W5NiIr4 (No. 123) / r²SCAN / field gradient Vzz (Ni) -2.21 ×10²¹ V/m² / field gradient's asymmetry (Ni) 0.00 / quadrupole coupling size (Ni) 8.66 MHz / highest NQR line (Ni) 4.33 MHz
VNiRhIr (No. 47) / r²SCAN / states at the Fermi level per eV per atom of its element (V 3d) 0.75 / states at the Fermi level per eV per atom of its element (Ni 3d) 0.57 / states at the Fermi level per eV per atom of its element (Rh 4d) 0.51 / states at the Fermi level per eV per atom of its element (Ir 5d) 0.51